DFT results

Task: estimate the HISS result for a peroxide defect formed by hole self-trapping (charge state +2) in low-density a-InGaZnO₄ (5.24 g/cm³) (averaged over sites at the valence band maximum, Fermi level at the CBM, relative to the defect-free film) (remark: a learned potential made the glass; not checked against measurements, and a related check on crystals missed).
Answer: formation energy (charge +2) 4.65 eV

Task: estimate the HSE06-D3(BJ)//r2SCAN+rVV10 with a CCSD(T) cluster correction result for the etch step (*O)3Si(CH3) + HF(g) + NH3(g) → (*O)3SiF + CH4(g) + NH3(g) (HF replacing CH3, with NH3 as the proton's relay) on a-SiO₂ with a surface Si-CH₃ concentration of 4.1 × 10¹⁴ cm⁻² (reaction site: Si, initial bonds to O: 1.61, 1.64 and 1.66 Å, to C: 1.84 Å, bond broken: 1.84 Å, cell area: 1.45 nm²) (remark: not checked against measurements; may include the release of crowding strain; one patch of a glass that a learned potential made; one site of one small amorphous model).
Answer: reaction energy (from the separated reactants to the separated products) -1.67 eV, reaction energy (from the separated reactants to the adsorbed products, before desorption) -1.98 eV and desorption energy of both gaseous products 0.31 eV

Task: estimate the RPBE//r2SCAN+rVV10 result for the etch step (*Si)2(*SiH)SiH + H2O(g) → (*Si)2(*SiH)Si(OH) + H2(g) (H2O replacing H) on Si(100)-(2×1) slab fully H-capped at the dimers, one H per dimer atom (surface area of 1.18 nm² per cell) (remark: r2SCAN+rVV10 missed its lab check on barriers).
Answer: activation barrier (from the adsorbed state) 1.60 eV, transition-state energy (relative to the separated reactants) 1.71 eV, reverse barrier (from the adsorbed products) 2.02 eV and overall barrier (largest rise from any state to a later one, desorption included) 1.71 eV

Task: estimate the transition-state theory on optB88-vdW//r2SCAN+rVV10 result for the reaction HfCp(NMe2)3 → C11H22HfN3* + H* (by C-H scission; HfCp(NMe2)3 = (cyclopentadienyl)tris(dimethylamido)hafnium) on Ru(0001) precovered with one monolayer of H in threefold fcc hollows (1.01 nm² supercell, gas pressure 10 Pa) (remark: r2SCAN+rVV10 missed its lab check on sticking probabilities; a lower, reacted state exists; another reaction may be faster; assumes that the H is carried off).
Answer: log10 of the net rate per site in s⁻¹, ignoring competing reactions (150 °C) -3.9, log10 of the net rate per site in s⁻¹, ignoring competing reactions (250 °C) -3.6, log10 of the net rate per site in s⁻¹, ignoring competing reactions (350 °C) -3.3 and log10 of the net rate per site in s⁻¹, ignoring competing reactions (450 °C) -3.1